Computed values

PET-MAD-S 1.6 (machine-learned potential) gives LuSeF in P4/nmm a volume per atom of 16.9 Å³/atom.